Computed values

formula	space group	method	remark	result
AuCs5O2Te	P4/mmm, tetragonal	DFT-PBEsol	-	shear modulus (Hill average) 8.29 GPa; Young's modulus (Hill average) 21.93 GPa; elastic constant C11 35.88 GPa; elastic constant C12 8.68 GPa; elastic constant C13 12.91 GPa
ThCaI2Br4	C2, monoclinic	PET-MAD-S 1.6+D3(BJ) (machine-learned potential)	-	shear modulus (Hill average) 8.93 GPa; Young's modulus (Hill average) 21.90 GPa; highest zone-centre vibration of the computed cell 205.6 cm⁻¹; energy of mixing from CaThI6 and CaThBr6 in the C2/m structure -5.852 meV/atom; Poisson's ratio (Hill average) 0.226
InTlK2O4	P2/m, monoclinic	MACE-MPA-0+D3(BJ) (machine-learned potential)	-	shear modulus (Hill average) 39.40 GPa; Young's modulus (Hill average) 101.7 GPa; Poisson's ratio (Hill average) 0.291; longitudinal speed of sound in a polycrystal 4.617 km/s; transverse speed of sound in a polycrystal 2.507 km/s; elastic Debye temperature 335.6 K
Ga5P2As2Sb	I-4m2, tetragonal	GFN1-xTB (tight binding)	-	shear modulus (Hill average) 29.72 GPa; Young's modulus (Hill average) 76.78 GPa; elastic constant C11 107.9 GPa; elastic constant C12 29.71 GPa; elastic constant C13 46.84 GPa; elastic constant C33 90.23 GPa
W2Se5O	I4/mmm	PET-OMAD-S (machine-learned potential)	-	shear modulus (Hill average) 22.36 GPa; Young's modulus (Hill average) 62.32 GPa; highest zone-centre vibration of the computed cell 671.6 cm⁻¹; Poisson's ratio (Hill average) 0.394
GaSi2HS	P3m1, trigonal	rev-vdW-DF2	-	shear modulus (Hill average) 22.79 GPa; Young's modulus (Hill average) 55.10 GPa; elastic constant C11 121.1 GPa; elastic constant C12 30.50 GPa; elastic constant C13 11.25 GPa
Hf2ZrNbN4	Pmmm	SevenNet-l3i5 (machine-learned potential)	-	shear modulus (Hill average) 103.9 GPa; Young's modulus (Hill average) 276.5 GPa; Poisson's ratio (Hill average) 0.331; longitudinal speed of sound in a polycrystal 6.212 km/s; transverse speed of sound in a polycrystal 3.126 km/s; elastic Debye temperature 460.3 K
Sc3CoPd2	P4/mmm	SevenNet-0 (machine-learned potential)	-	shear modulus (Hill average) 15.80 GPa; Young's modulus (Hill average) 45.35 GPa; elastic constant C11 128.7 GPa; elastic constant C12 104.9 GPa; elastic constant C13 113.1 GPa; elastic constant C33 133.4 GPa
Heusler Pd2MgSb	-	PET-OMAD-S (machine-learned potential)	-	shear modulus (Hill average) 27.53 GPa; Young's modulus (Hill average) 76.47 GPa; elastic constant C11 126.8 GPa; elastic constant C12 108.9 GPa; elastic constant C44 55.68 GPa; Poisson's ratio (Hill average) 0.389
MnPt2Ga	P4/mmm	SevenNet-0 (machine-learned potential)	not the ground state	shear modulus (Hill average) 16.85 GPa; Young's modulus (Hill average) 48.86 GPa; elastic constant C11 220.4 GPa; elastic constant C12 146.4 GPa; elastic constant C13 133.2 GPa; elastic constant C33 209.4 GPa
W4Mo5	P-3m1, trigonal	PET-MAD-S 1.6 (machine-learned potential)	-	shear modulus (Hill average) 98.94 GPa; Young's modulus (Hill average) 256.7 GPa; elastic constant C11 342.9 GPa; elastic constant C12 144.7 GPa; elastic constant C13 144.9 GPa; elastic constant C33 343.1 GPa
TaTiV2N4	Pmm2	MACE-MPA-0 (machine-learned potential)	-	shear modulus (Hill average) 121.2 GPa; Young's modulus (Hill average) 320.6 GPa; Poisson's ratio (Hill average) 0.323; longitudinal speed of sound in a polycrystal 7.440 km/s; transverse speed of sound in a polycrystal 3.804 km/s; elastic Debye temperature 597.2 K